reactant complex of the gas-phase protolysis Cu(hfac)(vtms) + N2H4 → Cu(NH2NH)(vtms) + Hhfac, singlet; Hhfac: hexafluoroacetylacetone (enol), hfac: hexafluoroacetylacetonate, vtms: vinyltrimethylsilane, SiC5H12 by ωB97X-D3(BJ) → interatomic distance R(Cu-O) for the bond cleaved during the reaction 2.02 angstrom, MBO(Cu–O) for the bond broken during the reaction 0.53, interatomic distance R(H-N) for the bond cleaved during the reaction 1.02 angstrom, MBO(H–N) for the bond broken during the reaction 0.99, Cu–N distance (bond formed in the reaction) 2.10 angstrom, Mayer bond index of the Cu-N bond that the reaction creates 0.42
the gas-phase ligand exchange Cu(dmap)2 + Al(CH3)2Cl → Cu(dmap)Cl + Al(dmap)(CH3)2, dmap: 1-dimethylamino-2-propoxide by ωB97X-D3(BJ) → length of the reacting Cu–O bond in the first reactant 1.88 angstrom, Mayer bond order of the reacting Cu-O bond in the first reactant 1.17, Hirshfeld atomic charge on copper in reactant 1 0.57 e, Al–Cl interatomic distance for the bond undergoing reaction in the second reactant 2.11 angstrom, Al-Cl Mayer BO (reacting bond, reactant 2) 1.14, Hirshfeld charge on Al in the second reactant 0.58 e